With HSE06, we obtain for 1T-SnSSe a calculated lowest direct band-gap energy E_dir of 2.224 eV.
Calculations on Ga4P2AsSb (I-4) (+0.8% biaxial strain parallel to (110)) with HSE06@PBE yield a calculated lowest direct band-gap energy E_dir of 1.354 eV.